Calculated properties

compound; symmetry; method; theoretical band-gap energy [eV]
AgCuCdSnSe4; #82; r2SCAN+rVV10; 0.00
Sc16MnAl47; I4/mmm; r2SCAN; 0.00